Relaxed structures from a DFT study of interstitial Cl at the 90° Shockley partial in Si (Fd-3m)

They can include metastable forms and reference structures, such as a clean host or a free molecule. Learned potentials proposed many of the starting structures, and made any amorphous part.

The defect in the dipole's cell (ClSi576, net moment 1 μB), relaxed in r2SCAN:
577
Lattice="18.8433 -18.9121 -0.0004 21.0148 18.9121 -0.0003 0 0 15.3992" pbc="T T T"
Si 16.45 -12.99 0.023
Si 23.082 -12.999 0.04
Si 18.667 -12.207 0.026
Si 25.254 -12.17 0.04
Si 11.932 -9.843 0.013
Si 7.475 -6.655 0.04
Si 9.705 -5.785 0.035
Si 35.326 2.776 0.047
Si 30.738 5.777 -0.001
Si 32.956 6.672 0.02
Si 28.496 9.858 0.019
Si 21.751 12.212 0.032
Si 17.322 13.021 0.029
Si 23.968 12.997 0.039
Si 21.011 -16.154 0.083
Si 16.539 -15.354 0.053
Si 9.696 -3.37 0.059
Si 5.066 -2.748 0.095
Si 37.851 -0.389 0.105
Si 35.536 0.406 0.099
Si 8.653 2.896 0.125
Si 4.344 3.563 0.091
Si 15.152 12.182 0.051
Si 17.208 15.38 0.059
Si 23.869 15.357 0.076
Si 19.392 16.172 0.069
Si 31.712 -2.944 0.217
Si 4.748 -0.393 0.247
Si 2.494 0.403 0.171
Si 9.101 0.619 0.524
Si 31.107 -0.875 1.158
Si 11.366 0.631 1.422
Si 28.839 -0.726 1.685
Si 15.745 -0.394 1.699
Si 13.146 -3.471 1.821
Si 19.884 -3.544 1.844
Si 15.445 -2.739 1.823
Si 22.117 -2.741 1.847
Si 22.396 -0.391 1.793
Si 18.006 0.397 1.771
Si 24.654 0.397 1.762
Si 18.288 2.747 1.827
Si 24.98 2.743 1.839
Si 11.781 2.912 1.786
Si 27.288 3.473 1.837
Si 13.995 3.598 1.81
Si 20.525 3.55 1.842
Si 15.315 -12.212 1.946
Si 21.931 -9.863 1.921
Si 15.29 -9.84 1.916
Si 28.516 -9.807 1.883
Si 17.521 -9.057 1.912
Si 24.124 -9.067 1.919
Si 10.815 -9.024 1.94
Si 30.725 -6.8 1.898
Si 17.551 -6.693 1.877
Si 24.125 -6.731 1.888
Si 10.825 -6.619 1.947
Si 26.325 -5.985 1.879
Si 13.082 -5.852 1.872
Si 19.781 -5.904 1.877
Si 26.332 -3.664 1.861
Si 28.526 -3.013 1.872
Si 14.056 5.936 1.854
Si 20.634 5.91 1.874
Si 27.348 5.855 1.882
Si 29.611 6.61 1.927
Si 16.26 6.71 1.874
Si 22.868 6.698 1.883
Si 9.688 6.792 1.869
Si 29.615 9.023 1.938
Si 16.277 9.056 1.917
Si 22.899 9.062 1.916
Si 11.899 9.798 1.888
Si 25.132 9.845 1.925
Si 18.472 9.864 1.915
Si 18.429 12.221 1.948
Si 17.684 -16.145 1.983
Si 19.885 -15.357 1.994
Si 13.086 -13.017 1.954
Si 19.78 -13.002 1.956
Si 21.977 -12.213 1.958
Si 32.91 -6.01 2.006
Si 6.318 -5.885 1.967
Si 6.246 -3.514 2.004
Si 34.959 -2.76 2.014
Si 8.467 -2.648 2.018
Si 38.965 0.402 2.028
Si 31.95 2.644 2.009
Si 5.446 2.766 2.025
Si 34.17 3.52 1.986
Si 7.574 3.658 2.037
Si 7.511 5.987 1.971
Si 25.107 12.216 1.956
Si 20.629 13.009 1.956
Si 20.518 15.367 1.989
Si 22.72 16.153 2
Si 32.842 -3.688 2.101
Si 1.381 -0.401 2.06
Si 34.579 -0.415 2.136
Si 5.824 0.422 2.189
Si 8.098 -0.311 2.381
Si 32.342 0.341 2.644
Si 12.377 -0.303 3.417
Si 27.961 0.306 3.611
Si 14.669 0.408 3.596
Si 12.023 -2.643 3.736
Si 19.078 -0.398 3.707
Si 25.691 -0.41 3.688
Si 21.334 0.408 3.724
Si 15.001 2.751 3.726
Si 10.78 3.758 3.737
Si 18.634 -9.844 3.842
Si 25.222 -9.833 3.848
Si 20.847 -9.054 3.84
Si 27.419 -9.06 3.812
Si 14.166 -9.047 3.836
Si 14.193 -6.665 3.801
Si 20.87 -6.696 3.809
Si 27.415 -6.743 3.806
Si 29.637 -6.068 3.817
Si 16.446 -5.901 3.796
Si 23.082 -5.898 3.809
Si 29.624 -3.765 3.803
Si 16.544 -3.537 3.756
Si 23.169 -3.541 3.783
Si 25.385 -2.759 3.779
Si 18.803 -2.749 3.764
Si 28.39 2.652 3.77
Si 21.613 2.759 3.764
Si 17.222 3.543 3.753
Si 23.878 3.543 3.769
Si 17.325 5.901 3.793
Si 23.977 5.907 3.803
Si 10.784 6.062 3.782
Si 13.002 6.739 3.785
Si 19.54 6.704 3.8
Si 26.233 6.67 3.812
Si 13.002 9.059 3.814
Si 19.569 9.063 3.834
Si 26.258 9.053 3.844
Si 21.785 9.853 3.842
Si 21.012 -16.153 3.923
Si 16.562 -15.348 3.908
Si 16.458 -12.988 3.875
Si 23.086 -12.996 3.888
Si 18.672 -12.203 3.876
Si 25.258 -12.165 3.889
Si 11.928 -9.847 3.865
Si 7.475 -6.655 3.884
Si 9.704 -5.785 3.883
Si 9.695 -3.37 3.906
Si 5.065 -2.747 3.936
Si 35.365 2.762 3.912
Si 30.73 3.373 3.903
Si 4.345 3.565 3.936
Si 30.717 5.793 3.88
Si 32.948 6.666 3.877
Si 15.2 9.829 3.858
Si 28.496 9.857 3.86
Si 15.17 12.159 3.92
Si 21.75 12.213 3.873
Si 17.338 13.004 3.888
Si 23.966 12.998 3.882
Si 17.232 15.357 3.927
Si 23.868 15.358 3.917
Si 19.413 16.162 3.927
Si 31.751 -2.881 4.032
Si 37.949 -0.391 3.99
Si 2.487 0.402 3.983
Si 35.69 0.403 4.02
Si 8.655 2.896 3.974
Si 4.744 -0.391 4.074
Si 9.103 0.619 4.373
Si 31.345 -0.609 4.6
Si 11.367 0.63 5.272
Si 29.058 -0.622 5.418
Si 15.741 -0.393 5.548
Si 18 0.4 5.62
Si 24.66 0.401 5.633
Si 11.782 2.911 5.636
Si 28.522 -9.801 5.733
Si 17.552 -6.69 5.726
Si 24.157 -6.699 5.737
Si 19.783 -5.9 5.728
Si 26.362 -5.932 5.725
Si 13.082 -5.849 5.721
Si 26.414 -3.596 5.703
Si 13.144 -3.469 5.67
Si 19.884 -3.541 5.696
Si 28.627 -2.907 5.701
Si 15.443 -2.738 5.673
Si 22.115 -2.737 5.702
Si 22.4 -0.388 5.654
Si 18.286 2.749 5.676
Si 24.972 2.748 5.696
Si 27.276 3.479 5.704
Si 13.995 3.596 5.66
Si 20.524 3.553 5.689
Si 14.058 5.934 5.704
Si 20.632 5.912 5.722
Si 27.341 5.862 5.739
Si 16.263 6.702 5.728
Si 22.866 6.7 5.73
Si 9.691 6.796 5.719
Si 11.905 9.807 5.74
Si 17.717 -16.136 5.833
Si 19.91 -15.344 5.842
Si 13.098 -13.009 5.802
Si 19.796 -12.989 5.804
Si 15.325 -12.203 5.795
Si 21.992 -12.197 5.806
Si 15.294 -9.833 5.765
Si 21.947 -9.844 5.769
Si 17.525 -9.052 5.761
Si 10.813 -9.017 5.79
Si 24.142 -9.041 5.768
Si 30.737 -6.789 5.751
Si 10.825 -6.614 5.797
Si 32.914 -5.974 5.847
Si 6.315 -5.881 5.81
Si 6.244 -3.511 5.848
Si 34.194 3.531 5.828
Si 7.513 5.99 5.82
Si 29.595 6.645 5.785
Si 16.285 9.044 5.773
Si 29.607 9.047 5.789
Si 22.898 9.064 5.763
Si 25.13 9.847 5.771
Si 18.48 9.854 5.767
Si 18.444 12.208 5.803
Si 25.105 12.218 5.802
Si 20.643 13 5.807
Si 20.539 15.355 5.84
Si 32.853 -3.639 5.933
Si 34.988 -2.754 5.866
Si 8.465 -2.647 5.864
Si 1.453 -0.398 5.909
Si 39.079 0.42 5.875
Si 31.978 2.65 5.862
Si 5.446 2.768 5.87
Si 7.574 3.659 5.885
Si 22.737 16.15 5.85
Si 34.653 -0.402 5.994
Si 5.815 0.421 6.027
Si 8.092 -0.311 6.224
Si 32.394 0.339 6.413
Si 12.376 -0.302 7.269
Si 28.1 0.294 7.433
Si 14.669 0.408 7.449
Si 25.78 -0.402 7.519
Si 16.448 -5.896 7.645
Si 29.651 -3.722 7.648
Si 16.542 -3.535 7.606
Si 23.192 -3.53 7.624
Si 18.8 -2.747 7.614
Si 25.414 -2.741 7.617
Si 12.022 -2.642 7.586
Si 19.071 -0.396 7.554
Si 21.322 0.412 7.571
Si 28.414 2.656 7.62
Si 15.001 2.751 7.577
Si 21.606 2.763 7.615
Si 17.223 3.542 7.606
Si 23.869 3.55 7.622
Si 10.777 3.756 7.586
Si 17.327 5.899 7.649
Si 10.784 6.06 7.631
Si 13.003 6.737 7.634
Si 16.476 -12.972 7.721
Si 23.093 -12.988 7.737
Si 18.688 -12.191 7.723
Si 25.264 -12.156 7.738
Si 11.933 -9.835 7.712
Si 18.644 -9.833 7.69
Si 25.231 -9.822 7.696
Si 14.171 -9.037 7.685
Si 20.857 -9.044 7.688
Si 27.427 -9.044 7.659
Si 14.195 -6.659 7.65
Si 20.881 -6.687 7.655
Si 27.429 -6.723 7.653
Si 7.469 -6.64 7.732
Si 29.648 -6.033 7.662
Si 23.094 -5.886 7.655
Si 9.702 -5.779 7.732
Si 35.401 2.78 7.748
Si 30.739 3.421 7.715
Si 30.722 5.829 7.715
Si 23.969 5.913 7.654
Si 19.542 6.7 7.653
Si 26.223 6.678 7.663
Si 32.96 6.682 7.722
Si 13.005 9.056 7.661
Si 19.573 9.058 7.688
Si 26.253 9.061 7.695
Si 15.2 9.836 7.701
Si 21.789 9.848 7.695
Si 28.486 9.88 7.707
Si 21.757 12.208 7.728
Si 17.348 12.999 7.735
Si 23.972 12.996 7.735
Si 21.028 -16.148 7.774
Si 16.59 -15.329 7.751
Si 9.693 -3.365 7.756
Si 5.072 -2.749 7.789
Si 38.054 -0.387 7.803
Si 2.522 0.409 7.844
Si 35.843 0.438 7.797
Si 8.651 2.895 7.823
Si 4.356 3.572 7.786
Si 15.172 12.17 7.758
Si 17.252 15.35 7.773
Si 23.876 15.355 7.77
Si 19.433 16.158 7.771
Si 31.778 -2.84 7.872
Si 4.765 -0.391 7.931
Si 9.091 0.617 8.223
Si 31.425 -0.566 8.466
Si 11.359 0.629 9.123
Si 29.136 -0.6 9.332
Si 15.742 -0.392 9.4
Si 24.674 0.4 9.445
Si 26.426 -3.581 9.547
Si 13.144 -3.466 9.52
Si 19.891 -3.536 9.54
Si 15.443 -2.736 9.524
Si 22.125 -2.734 9.541
Si 22.411 -0.385 9.484
Si 18.003 0.399 9.473
Si 18.287 2.747 9.528
Si 24.976 2.748 9.538
Si 11.779 2.91 9.486
Si 27.278 3.481 9.544
Si 13.993 3.597 9.51
Si 20.523 3.552 9.544
Si 13.125 -12.975 9.646
Si 15.347 -12.18 9.64
Si 15.306 -9.815 9.613
Si 21.951 -9.84 9.618
Si 28.523 -9.799 9.579
Si 10.814 -9.008 9.636
Si 17.535 -9.04 9.609
Si 24.145 -9.036 9.616
Si 30.741 -6.785 9.59
Si 17.559 -6.681 9.574
Si 24.161 -6.692 9.583
Si 10.825 -6.608 9.645
Si 19.789 -5.894 9.574
Si 26.366 -5.922 9.571
Si 13.082 -5.845 9.57
Si 28.64 -2.889 9.552
Si 32.007 2.758 9.633
Si 14.056 5.935 9.555
Si 20.633 5.912 9.577
Si 27.34 5.867 9.582
Si 16.26 6.71 9.579
Si 22.866 6.7 9.586
Si 29.584 6.681 9.611
Si 9.691 6.797 9.567
Si 16.279 9.057 9.625
Si 22.899 9.063 9.618
Si 29.602 9.071 9.628
Si 11.907 9.811 9.582
Si 25.13 9.847 9.627
Si 18.479 9.852 9.618
Si 17.732 -16.131 9.679
Si 19.921 -15.339 9.692
Si 19.801 -12.985 9.654
Si 21.996 -12.193 9.656
Si 32.922 -5.971 9.69
Si 6.316 -5.881 9.669
Si 6.244 -3.511 9.706
Si 35.007 -2.741 9.697
Si 8.465 -2.647 9.719
Si 34.857 -0.366 9.729
Si 39.109 0.426 9.725
Si 5.445 2.768 9.726
Si 34.232 3.575 9.66
Si 7.573 3.659 9.737
Si 7.512 5.99 9.669
Si 18.445 12.205 9.654
Si 25.106 12.219 9.659
Si 20.644 12.999 9.659
Si 20.545 15.353 9.691
Si 22.742 16.15 9.701
Si 32.867 -3.636 9.757
Si 1.472 -0.396 9.761
Si 5.812 0.422 9.893
Si 8.09 -0.31 10.084
Si 32.704 0.525 10.094
Si 12.374 -0.302 11.119
Si 28.028 0.308 11.262
Si 14.667 0.408 11.298
Si 12.022 -2.643 11.438
Si 19.084 -0.397 11.402
Si 25.73 -0.398 11.359
Si 21.342 0.408 11.416
Si 15 2.751 11.427
Si 10.778 3.759 11.437
Si 18.644 -9.832 11.539
Si 25.217 -9.838 11.546
Si 27.412 -9.069 11.506
Si 14.175 -9.031 11.533
Si 20.856 -9.045 11.538
Si 27.401 -6.755 11.498
Si 14.198 -6.654 11.499
Si 20.878 -6.688 11.503
Si 29.62 -6.094 11.507
Si 16.451 -5.894 11.494
Si 23.091 -5.89 11.503
Si 29.602 -3.801 11.485
Si 16.547 -3.533 11.454
Si 23.187 -3.533 11.469
Si 18.806 -2.747 11.461
Si 25.406 -2.746 11.463
Si 28.407 2.669 11.465
Si 21.613 2.76 11.464
Si 17.221 3.543 11.455
Si 23.877 3.543 11.471
Si 30.714 3.501 11.48
Si 17.325 5.9 11.497
Si 23.976 5.907 11.505
Si 30.711 5.881 11.529
Si 10.784 6.063 11.48
Si 13.002 6.743 11.483
Si 19.54 6.702 11.506
Si 26.231 6.673 11.516
Si 13.002 9.064 11.51
Si 19.571 9.061 11.541
Si 26.257 9.056 11.547
Si 21.787 9.851 11.548
Si 21.014 -16.153 11.633
Si 16.599 -15.329 11.594
Si 16.478 -12.97 11.57
Si 23.084 -12.997 11.589
Si 18.689 -12.19 11.574
Si 25.256 -12.168 11.588
Si 11.935 -9.824 11.558
Si 7.472 -6.649 11.589
Si 9.704 -5.782 11.585
Si 9.694 -3.368 11.609
Si 5.067 -2.747 11.645
Si 35.897 0.435 11.649
Si 35.412 2.782 11.586
Si 4.346 3.564 11.641
Si 32.963 6.697 11.56
Si 15.194 9.852 11.556
Si 28.493 9.867 11.567
Si 15.161 12.192 11.618
Si 21.753 12.212 11.583
Si 17.344 13.002 11.582
Si 23.969 12.999 11.589
Si 17.249 15.351 11.61
Si 23.871 15.359 11.627
Si 19.433 16.157 11.621
Si 31.717 -2.918 11.669
Si 38.089 -0.387 11.655
Si 2.491 0.403 11.721
Si 8.653 2.897 11.675
Si 4.746 -0.391 11.796
Si 30.971 -0.76 12.063
Si 9.095 0.619 12.076
Si 32.682 0.633 12.503
Si 11.363 0.63 12.974
Si 28.899 -0.703 13.174
Si 15.745 -0.393 13.247
Si 22.409 -0.388 13.343
Si 18.006 0.398 13.318
Si 24.672 0.397 13.312
Si 32.013 2.802 13.318
Si 11.78 2.911 13.336
Si 28.518 -9.802 13.429
Si 30.726 -6.79 13.445
Si 17.558 -6.682 13.424
Si 24.133 -6.723 13.434
Si 26.333 -5.972 13.422
Si 19.788 -5.897 13.424
Si 13.083 -5.849 13.421
Si 26.363 -3.646 13.399
Si 13.146 -3.469 13.371
Si 19.89 -3.539 13.39
Si 28.565 -2.988 13.392
Si 15.445 -2.738 13.373
Si 22.123 -2.737 13.391
Si 34.656 -0.389 13.441
Si 18.288 2.747 13.376
Si 24.979 2.744 13.393
Si 27.284 3.475 13.4
Si 13.994 3.598 13.359
Si 20.525 3.551 13.391
Si 14.056 5.936 13.403
Si 20.633 5.91 13.425
Si 27.347 5.859 13.437
Si 16.26 6.708 13.426
Si 22.868 6.699 13.434
Si 9.689 6.795 13.417
Si 11.903 9.806 13.437
Si 17.7 -16.139 13.542
Si 19.897 -15.351 13.55
Si 13.118 -12.96 13.491
Si 19.787 -12.996 13.508
Si 15.342 -12.179 13.488
Si 21.983 -12.207 13.509
Si 21.935 -9.856 13.469
Si 15.305 -9.815 13.462
Si 24.128 -9.06 13.467
Si 10.816 -9.018 13.49
Si 17.534 -9.042 13.459
Si 10.826 -6.615 13.498
Si 6.317 -5.884 13.521
Si 32.891 -5.937 13.546
Si 34.965 -2.74 13.511
Si 34.234 3.597 13.483
Si 7.51 5.988 13.52
Si 29.602 6.641 13.483
Si 29.61 9.043 13.491
Si 16.279 9.054 13.469
Si 22.899 9.062 13.468
Si 25.131 9.846 13.476
Si 18.475 9.86 13.47
Si 18.435 12.216 13.507
Si 25.106 12.217 13.509
Si 20.636 13.004 13.513
Si 20.53 15.36 13.55
Si 32.813 -3.584 13.619
Si 6.244 -3.513 13.558
Si 8.465 -2.648 13.57
Si 1.423 -0.399 13.646
Si 39.034 0.414 13.629
Si 5.444 2.767 13.577
Si 7.572 3.658 13.587
Si 22.729 16.151 13.559
Si 5.813 0.421 13.746
Si 8.091 -0.311 13.934
Si 12.379 -0.303 14.968
Cl 31.377 0.462 14.996
Si 28.012 0.281 15.146
Si 14.672 0.408 15.147
Si 25.725 -0.42 15.23
Si 16.449 -5.899 15.345
Si 16.546 -3.536 15.305
Si 23.17 -3.543 15.324
Si 25.388 -2.768 15.319
Si 18.805 -2.749 15.311
Si 12.024 -2.643 15.287
Si 19.077 -0.398 15.252
Si 21.331 0.408 15.267
Si 28.424 2.639 15.309
Si 15.001 2.751 15.276
Si 21.611 2.759 15.314
Si 17.223 3.543 15.304
Si 23.875 3.544 15.32
Si 10.778 3.758 15.286
Si 17.326 5.9 15.345
Si 10.783 6.062 15.33
Si 13.001 6.739 15.334
Si 18.631 -9.846 15.391
Si 25.214 -9.84 15.397
Si 20.844 -9.057 15.39
Si 27.412 -9.071 15.359
Si 14.171 -9.043 15.385
Si 27.397 -6.757 15.353
Si 14.196 -6.663 15.351
Si 20.868 -6.698 15.356
Si 29.616 -6.083 15.364
Si 23.08 -5.902 15.356
Si 29.58 -3.785 15.355
Si 30.782 3.341 15.365
Si 23.976 5.908 15.354
Si 19.54 6.702 15.353
Si 26.232 6.673 15.364
Si 13 9.058 15.361
Si 19.569 9.061 15.389
Si 26.258 9.054 15.396
Si 15.192 9.845 15.396
Si 21.786 9.851 15.396
